r²SCAN+U fit to orders run on tetragonal Mn3NiAc4O12 in No. 128 finished: spin-wave bandwidth from exchange constants fitted to magnetic orderings = 384 meV, Curie-Weiss temperature from energy mapping = 1133 K, mean-field TC from exchange constants fitted to the energies of magnetic configurations = 1140 K, spin stiffness D (fit to magnetic orderings) = 268 meV Å²